monoclinic HfO2 (P21/c), Mg_Hf-Li_i complex, charge -1, atom: Li with 5 O at 1.90 to 2.07 Å, 1 Mg at 2.30 Å and 1 Hf at 2.71 Å, part of the defect | r²SCAN ΔSCF (remark: such values missed their lab check, which had only other elements) | Li 1s core-level shift with respect to Li_Hf in the -3 charge state: 0.52 eV | Li 1s initial-state CLS vs. Li_Hf (q = -3): 1.12 eV | final-state contribution to the Li 1s core-level shift relative to Li on the Hf site in charge state -3: -0.60 eV
reactant complex of the gas-phase ligand exchange MoCp2Cl2 + BH3 → MoHCp2Cl + BH2Cl, singlet | PBE0-D3(BJ)//ωB97X-D3(BJ) (remark: not checked against measurements) | H_rel (298 K, separated reactants as zero): -87.9 kJ mol⁻¹
oxygen vacancy near the a-La2O3/a-HfO2 interface, 1.2 Å into the amorphous La2O3 from interface 1, at a site bonded to 1 Hf + 3 La | TASK (remark: one site in one model; the same calculation in HSE06 missed its lab check) | Et − Ev (+1/0), a-La2O3: 3.40 eV
zinc blende GaAs, C_As-V_As complex, charge +1, spin 1/2, about Cs symmetry, nucleus: Ga with 4 As at 2.45 to 2.48 Å, 4.0 Å from the atom with the most spin, mean of 2 alike | DD-PBE0 on HSE06 geometries (remark: this charge is never the stable one; the isotropic part lacks core polarization) | isotropic hf interaction constant a of ⁶⁹Ga: 57.3 MHz | ⁶⁹Ga anisotropic hyperfine parameter b (A∥ = a + 2b): 3.46 MHz
bare MgO(100), ordered monolayer of the thiol C18H38S (R-SH → RS* + H*, R = octadecyl, H* on a surface anion), 4.55 molecules per nm², 2 per cell | rev-vdW-DF2 (remark: protons moved, so the layer isn't quite the equation's product) | number of gauche dihedrals in the tail chains: 0 per cell | average number of bonds between adsorbate and surface, Nb: 1.5 per molecule | average S–Mg bond length (molecule–surface): 2.77 Å
ZrHfO4 (Pc), Y_Hf-Y_Zr complex, polar orthorhombic phase, Hf and Zr in alternate (001) planes, charge -1, spin 1/2, about C1 symmetry, nucleus: Y with 8 O at 2.15 to 2.98 Å, part of the defect, 2.38 Å from the atom with the most spin | r²SCAN on HSE06 geometries (remark: this charge is never the stable one; the isotropic part lacks core polarization) | isotropic HFCC of ⁸⁹Y: 1.04 MHz | axial component b of the ⁸⁹Y hyperfine tensor (where A∥ = a + 2b): -0.60 MHz
bare W(110) surface, surface W atom (bonded to H and 10 W; level with the adsorbate-free surface's top heavy atom; one of 3 alike) beside reacted SiH2(NEt2)2 (split into C8H21N2Si (on W) and H (on W)), coverage 0.67 per nm² | r²SCAN ΔSCF on r²SCAN+rVV10 geometries (remark: its lab check passed, but had no case like this; other products may be lower) | binding energy of the W 4f7/2 photoemission line (zero at the Fermi level, calibrated using one measured line): 31.22 eV | W 4f7/2 core-level shift with respect to the substrate line: -0.17 eV | W 4f7/2 BE shift from the substrate line (initial-state part only): 0.02 eV | final-state term of ΔEB(W 4f7/2) relative to the substrate peak: -0.19 eV
a single Pt adatom at an A step (with a square microfacet) of Os(0001) | transition-state theory on PBEsol with r²SCAN+rVV10's prefactor (remark: the same calculation in r2SCAN+rVV10 missed its lab check on barriers) | hop frequency per pathway for crossing the descending step at 25 °C: 21000 s⁻¹ | hop frequency per pathway for crossing the descending step at 100 °C: 830000 s⁻¹ | hop frequency per pathway for crossing the descending step at 250 °C: 5.4e+07 s⁻¹ | hop frequency per pathway for crossing the descending step at 400 °C: 5.5e+08 s⁻¹
c-Si, point defect Co_i, charge 0, spin 1/2, about D3d symmetry, nucleus: Si with 4 Si at 2.35 to 2.36 Å, 7.05 Å from the atom with the most spin, mean of 12 alike | HSE (remark: not HSE06's ground state) | Voronoi spin population of the atom: 0.000 electrons
pristine anatase TiO2(101), ordered monolayer of the alcohol C10H5F17O (R-OH → RO* + H*, R = 1H,1H,2H,2H-perfluorodecyl, H* on a surface anion), 2.07 molecules per nm², 2 per cell | BEEF-vdW on rev-vdW-DF2 geometries (remark: this kind of calculation missed its lab check; such changes were mostly too negative) | ΔΦ (vacuum level shift, no band bending): -0.69 eV
4H-SiC, complex formed by a sulfur-on-carbon substitution and a vanadium-on-silicon substitution, 4H polytype, charge +1, spin 1, on the quasi-cubic site of C and the quasi-cubic site of Si, about C3v symmetry, nucleus: C with 3 Si at 1.84 to 1.85 Å and 1 V at 1.98 Å, 1.98 Å from the atom with the most spin, mean of 3 alike | HSE | ¹³C hyperfine A-tensor eigenvalue closest to zero: -7.58 MHz | middle principal component of the carbon-13 HFC tensor (ordered by magnitude): -11.6 MHz | principal ¹³C hyperfine coupling constant of largest magnitude: -12.9 MHz | core-polarization contribution to the ¹³C isotropic hyperfine coupling constant: 1.27 MHz
chlorinated α-Al2O3(0001), with 5.1 terminal Cl and 5.1 bridging OH per nm², reaction O-H* + SiH2Cl2 → O-SiH2Cl* + HCl (first ligand exchange), 1.37 nm² cell | r²SCAN+rVV10 (remark: this method missed its lab check on barriers) | transition-state energy above the adsorbed reactants: 2.10 eV | relative energy of the TS (separated reactants = 0): 1.85 eV | reverse activation energy from an intermediate: 0.42 eV | overall kinetic barrier (largest E_later − E_earlier over all pairs of states, counting desorption): 2.10 eV